First-principles data

Within PBEsol+D3(BJ), the point defect Pb$_{Na}$ (site 1 of 2) in rhombohedral Na$_{2}$LiTlCl$_{6}$ (R3) (on 1 of 6 sublattice sites) (remark: doubtful: it includes the strain energy of another functional's geometry) is found to have a ΔE$_{sub}$ of 1.86 eV. Within MACE-MPA-0+D3(BJ) (machine-learned potential), monoclinic Sn$_{2}$PtS$_{6}$ (C2/m) is found to have a minimum optical phonon frequency ω$_{min}$ at the Γ point (imaginary modes negative) of 64.55 cm-1. Within HSE06, monoclinic SnPb$_{3}$Se$_{4}$ (Cm) is found to have a theoretical band gap E$_{g}$ of 0.16 eV. Within PET-OMat-S (machine-learned potential), AgRh3Ni5 (Fmm2) is found to have a cell volume per atom of 12.8 Å3/atom. Within v2-sregTM, a neutral Zn vacancy in CuZn2Al (I4/mmm) (36-atom cell) is found to have a DOS within ~0.4 eV of E$_{F}$ of 0.340 states/eV per atom. Y substituting for La in SrLaAgSe3 (C2/m) (1 in 6) was studied in HSE12, where its theoretical widest band gap in the vicinity of the Fermi level equals 2.099 eV and its theoretical ε(lowest unoccupied) − ε(highest occupied) equals 2.099 eV. tetragonal NbPd(110) (P4/mmm) (thickness t = 11.8 Å) was studied in r2SCAN, where its workfunction equals 4.19 eV. The (11-20) surface of InAl3N2As2 (P3m1) (7.3 Å film) was studied in r2SCAN, where its IP equals 5.18 eV. tetragonal CsNa$_{2}$TaS$_{4}$(100) (I$\bar{4}$2m) (thickness t = 10.8 Å) was studied in HSE06, where its theoretical minimum direct band gap equals 3.405 eV. orthorhombic Nb$_{2}$VIr$_{5}$ (Amm2) was studied in optB88-vdW (remark: doubtful: it includes the strain energy of another functional's geometry), where its formation energy per atom equals -0.54 eV per atom. Within HSE06, rhombohedral Sn$_{2}$SO$_{3}$ (R$\bar{3}$m) is found to have a formation energy per atom of -1.22 eV per atom. Within PET-MAD-S 1.6 (machine-learned potential), tetragonal ordered Cd$_{2}$Se$_{0.5}$S$_{0.5}$Po (I$\bar{4}$) is found to have a v$_{t}$ (polycrystal) of 1.440 km s⁻¹ and a Debye temperature from elastic constants of 151.9 K. Within PBEsol, the (110) surface of MnAgAl2 (P4/mmm) (5.9 Å film) is found to have a magnetic moment of 0.68 μB per atom. Within PBEsol, hexagonal YZr$_{3}$(0001) (P6$_{3}$/mmc) (thickness t = 10.4 Å) is found to have a γ$_{surf}$ of 1.49 J m⁻². orthorhombic TiAlCu$_{6}$ (Pmm2) was studied in r2SCAN, where its cell volume per atom equals 12.3 Å3/atom. Within rev-vdW-DF2, MgCuIn4 (I4/mcm) is found to have a DOS within ~0.4 eV of E$_{F}$ of 0.317 states/eV per atom. The neutral point defect V$_{P}$ (site 3 of 4) in trigonal ordered Hf$_{0.25}$Zr$_{0.75}$P (P3m1) (supercell size: 32 atoms) was studied in HSE06, where its DOS within ~0.4 eV of E$_{F}$ equals 0.326 states/eV per atom. The point defect P$_{Se}$ (site 1 of 2) in tetragonal Y$_{4}$ZnSe$_{3}$ (I4/mmm) (on 1 of 12 sublattice sites) was studied in r2SCAN+D3(BJ), where its ΔE$_{sub}$ equals 0.60 eV. tetragonal CaCo$_{2}$BP (I4mm) was studied in SevenNet-l3i5 (machine-learned potential), where its Voigt–Reuss–Hill shear modulus equals 41.92 GPa, its Young's modulus E in the Hill approximation equals 107.8 GPa, its elastic stiffness c11 equals 195.2 GPa, its elastic stiffness c12 equals 63.67 GPa, its elastic stiffness c13 equals 53.19 GPa and its elastic stiffness c33 equals 86.85 GPa. Within HSE06, tetragonal Ba$_{2}$CrO$_{3}$F(100) (P4/nmm) (thickness t = 9.8 Å) is found to have an IP of 3.38 eV. Within r2SCAN, a (110) slab of ErZn (t ≈ 7 Å, outermost Er atoms replaced with La) is found to have a DOS within ~0.2 eV of E$_{F}$ of 1.000 states/eV per atom, a spin polarization P close to the Fermi level of -18.27 % and a maximum spin magnetic moment on a single atom of 2.862 Bohr magnetons. Within r2SCAN, the point defect Fe$_{Ni}$ in tetragonal ZrNi$_{2}$Si$_{2}$ (I4/mmm) (on 1 of 10 sublattice sites) is found to have a ΔE$_{sub}$ of 0.96 eV. Within WC+SOC, C15 TaV$_{2}$ is found to have a DOS within ~0.4 eV of E$_{F}$ of 1.153 states/eV per atom. Within EV93, tetragonal IrRh$_{4}$(110) (I4/m) (thickness t = 4.2 Å) is found to have a theoretical band gap E$_{g}$ of 0.00 eV. Within r2SCAN, the point defect Pb$_{Bi}$ in orthorhombic IrBiS (Pca2$_{1}$) (on 1 of 8 sublattice sites) is found to have a ΔE$_{sub}$ of 0.61 eV. orthorhombic ordered In$_{0.5}$Ga$_{0.5}$Se (Pmm2) was studied in HSE06+D3, where its unit-cell edge length a equals 3.889 Å, its cell parameter along the b axis equals 16.80 Å, its lattice parameter c equals 6.780 Å, its crystal density equals 5.133 g cm⁻³, its average nearest-neighbor distance equals 2.511 Å and its mean interlayer spacing ⟨d⟩ equals 8.402 Å. Within SG4, cubic NbNi$_{5}$ (F$\bar{4}$3m) is found to have a DOS within ~0.4 eV of E$_{F}$ of 0.985 states/eV per atom. orthorhombic Hf$_{3}$Zr$_{2}$ScCoBi$_{2}$ (Ama2) was studied in MACE-MPA-0 (machine-learned potential), where its Voigt–Reuss–Hill shear modulus equals 47.56 GPa, its Young's modulus E in the Hill approximation equals 123.9 GPa, its highest Γ-point phonon frequency of the simulation cell equals 227.8 cm-1, its alloy formation enthalpy from the Amm2 parent compounds Hf$_{4}$Zr$_{2}$CoBi$_{2}$ and Zr$_{2}$Sc$_{4}$CoBi$_{2}$ equals 20.19 meV per atom, its Poisson's ratio from the Hill-averaged bulk and shear moduli equals 0.303 and its isotropic aggregate V$_{P}$ equals 4.007 km s⁻¹. Within HSE06+D3, Sb2Sc2Se3Te3 (Cm) is found to have a cell volume per atom of 27.6 Å3/atom. Within PBEsol+D3, the neutral point defect V$_{S}$ (next to 2 Ba and 4 Sr) in orthorhombic ordered Ba$_{0.25}$Sr$_{0.75}$S (Cmmm) (48-atom cell, chemical potentials of the pure elements) (remark: doubtful: it includes the strain energy of another functional's geometry) is found to have an E$_{f}$ of 5.66 eV. W3MoSe5Te3 (P1) was studied in TASK, where its theoretical widest band gap in the vicinity of the Fermi level equals 1.206 eV and its theoretical ε(lowest unoccupied) − ε(highest occupied) equals 1.206 eV. The neutral point defect Se$_{Te}$ in rhombohedral Cu$_{3}$NbSe$_{3}$Te (R3m) (supercell size: 32 atoms) was studied in TM, where its theoretical widest band gap in the vicinity of the Fermi level equals 1.231 eV and its theoretical ε(lowest unoccupied) − ε(highest occupied) equals 1.231 eV.